DFT results

We ran r2SCAN+D3(BJ) on A7 P (-2% (0001) biaxial strain) and found that its a-axis lattice constant is 3.371 Å, its c is 9.179 Å, its density ρ is 3.417 g/cm3, its mean NN distance is 2.265 Å, its smallest first-neighbour distance of phosphorus is 2.265 Å and its maximum distance from P to its first-shell neighbors is 2.265 Å. In the lab, unstrained P (white (cubic), I-43m) shows a density of 1.82 g/cm³.
When tetragonal calcium platinum iron germanide CaPtFeGe2 (I-4m2, tetragonal) (at the lattice parameters of CaCuFeGe2) is calculated with r2SCAN, the electronic density of states near the Fermi level (within about 0.2 eV) is 0.377 states/eV per atom.
We ran PBEsol on monoclinic ordered Ca2IrRhAl0.5Ga0.5 (C2, monoclinic) and found that its calculated bandgap is 0.00 eV.
We ran PBEsol on monoclinic WCo4Rh4 intermetallic (Cm, monoclinic) (-1% (100) biaxial strain) and found that its maximum distance from Rh to its first-shell neighbors is 2.675 Å and its strain perpendicular to the (100) plane is 0.646 %.
When 2H-BaNiO3 (P6_3/mmc, hexagonal) (+2% (0001) biaxial strain) is calculated with HSE06, the calculated bandgap is 3.22 eV.
When tetragonal Y3Si2C2 (I4/mmm, tetragonal) is calculated with PBEsol, the E_form is -0.54 eV atom⁻¹.
When Ba2BiSbO6 (R-3) is calculated with rMS-RPBEl, the CBM effective mass is 0.34 m_e.
When tetragonal calcium ruthenium oxide CaRuO4 (I4_1/amd, tetragonal) (-1% (001) biaxial strain) is calculated with r2SCAN, the strain perpendicular to the (001) plane is 0.606 %.
When triclinic ordered Cu2Zn0.5Cd0.5SiS2Se2 (P1, triclinic) (uniaxial [010] strain of -1%) is calculated with HSE06, the calculated bandgap is 1.95 eV.
We ran WC on orthorhombic Cu2In3Bi intermetallic (Fmm2, orthorhombic) (remark: doubtful: it includes the strain energy of another functional's geometry) and found that its E_form is 0.02 eV atom⁻¹.
When trigonal niobium tungsten oxide Nb7W6O30 (P3, trigonal) is calculated with BLYP, the volume per atom is 14.2 Å^3/atom.
We ran HSE06 on Y2Co5As2 (P4/mmm) (remark: doubtful: it includes the strain energy of another functional's geometry) and found that its E_form is -0.35 eV atom⁻¹.
When Sc2CF2 (P-3m1) is calculated with mTASK (remark: doubtful), the hole conductivity effective mass (directional harmonic mean) is 1.133 m_e.
When orthorhombic strontium copper oxide SrCu2O3 (Pmmn, orthorhombic) is calculated with r2SCAN, the electronic density of states near the Fermi level (within about 0.4 eV) is 0.293 states/eV per atom.
When tetragonal scandium titanium nitride ScTiN2 (P4/mmm, tetragonal) is calculated with r2SCAN, the volume per atom is 10.4 Å^3/atom.
When Au2In2Sn (P-3m1) is calculated with r2SCAN, the E_form is -0.16 eV atom⁻¹.